Simulation summary

| formula | case | method | remark | result |
|---|---|---|---|---|
| clean Mo(110) | one impact of a neutral 50 eV Ar atom, approach at 75° from perpendicular, extrapolated incoming path passing two first-layer Mo atoms at 1.79 and 1.24 Å, target temperature 0 K | r2SCAN molecular dynamics | not checked against measurements; one trajectory, not a mean | number of the slab's bonds left broken 0.00 |
| fluorinated monoclinic HfO2(-111) surface with 18.3 F atoms per nm² | one impact of a neutral 25 eV Ar atom, incident at 75° from the normal, on a line that passes 0.66 Å from F 1.8 Å above the top and 1.29 Å from F 1.0 Å above the top, slab at 0 K | r2SCAN molecular dynamics | not checked against measurements; one trajectory, not a mean | number of the slab's bonds left broken (between the atoms that remain, after relaxing) 4; number of new bonds in the slab (between the atoms that remain, after relaxing) 1 |
| (2×1)-reconstructed silicon (100) surface with one fluorine atom bonded to each dimer atom | one impact of a neutral 15 eV Ar atom, θ_in = 0°, aimed 0.1 Å from the midpoint of the largest gap between the top atoms, along a line 1.89 Å from Si 1.2 Å deeper than the top and 0.15 Å from Si 2.5 Å deeper than the top, surface at 0 K | r2SCAN molecular dynamics | not checked against measurements; one trajectory, not a mean | number of the slab's bonds left broken (between the atoms that remain, after relaxing) 2; number of new bonds in the slab (between the atoms that remain, after relaxing) 0.00 |
| GaN (0001) bearing three Cl atoms for each four Ga atoms of the top layer | one impact of a neutral 35 eV Ar atom, perpendicular incidence, path 1.42 Å from Cl lying 1.8 Å above the top and 0.16 Å from Ga lying 0.1 Å below the top, slab temperature 0 K | PBEsol molecular dynamics | not checked against measurements; one trajectory, not a mean | number of the slab's bonds left broken (between the atoms that remain, after relaxing) 3; number of new bonds in the slab (between the atoms that remain, after relaxing) 2 |
| bare Cu(111) | one impact of a neutral 50 eV Ar atom, incident at 30° from the normal, on a line that passes 0.53 Å from Cu at the top and 1.92 Å from Cu at the top, slab at 0 K | r2SCAN molecular dynamics | not checked against measurements; one trajectory, not a mean | number of the slab's bonds left broken (between the atoms that remain, after relaxing) 24; number of new bonds in the slab (between the atoms that remain, after relaxing) 18 |
| initially clean W(110) carrying 14.2 F per square nanometre | one impact of a neutral 25 eV Ar atom, incident along the normal, on a line that passes 1.68 Å from F 1.6 Å above the top and 1.37 Å from F 1.3 Å above the top, slab at 0 K | r2SCAN molecular dynamics | not checked against measurements; one trajectory, not a mean | number of the slab's bonds left broken 0.00 |
| α-quartz SiO2(0001) with 9.7 geminal silanols/nm² and 2.8 added HF/nm² | one impact of a neutral 25 eV Ar atom, θ = 0°, aim point 0.1 Å from the topmost Si atom, impact parameters 1.57 Å to H at 1.6 Å above the top and 1.78 Å to O at 1.6 Å above the top, T = 0 K | r2SCAN molecular dynamics | not checked against measurements; one trajectory, not a mean | number of the slab's bonds left broken (between the atoms that remain, after relaxing) 0.00; number of new bonds in the slab (between the atoms that remain, after relaxing) 0.00 |